Calculated properties

Compound	Space group	Theory	Volume [Å³/atom]
AsSbSeTe₂	R3m	PET-MAD-S 1.6+D3(BJ) (machine-learned potential)	28.7